{"compound": "molybdenum(IV) selenide (MoSe2)", "space_group": "P-3m1", "method": "PET-OMAD-S (machine-learned potential)", "formation energy [eV atom⁻¹]": -0.50, "experimental value": "MoSe2 (P63/mmc): formation enthalpy -234.4 kJ/mol (298 K, fluorine combustion calorimetry)"}
{"compound": "intermetallic W2MoGa2", "space_group": "P4/mbm", "method": "r2SCAN", "ρ [g cm⁻³]": 13.22, "mean nearest-neighbour (NN) spacing [Å]": 2.527, "length of lattice vector a [Å]": 6.691, "length of lattice vector c [Å]": 3.383, "mean distance d_avg of the 6 nearest atoms from the W site [Å]": 2.605}